Ge, Sn–vacancy pair (V$_{Ge}$–Sn$_{Ge}$), total magnetization (μB): 1 for q = -1, 0 for q = -2 by HISS (remark: it has rearranged away from the named sites; depends on the cell's size; such barriers missed their lab check, and real ones can be far lower) => E$_{b}$ (Marcus), hole capture, q = -2 1.34 eV